We ran PBEsol ΔSCF on r2SCAN+rVV10 geometries on a Cl atom (bonded to Hf of the surface; accepting an H bond from O) of reacted HCl (split into Cl (on Hf) and H (on O)) on hydroxylated monoclinic HfO₂ (001) facet with 7.6 μ-OH groups per nm² (coverage 0.95 per nm²) (remark: its lab check passed, but had no case like this; other products may be lower) and found that its core-level Cl 2p3/2 binding energy (from the vacuum level of the adsorbate-free surface, calibrated to one measured line) is 203.20 eV.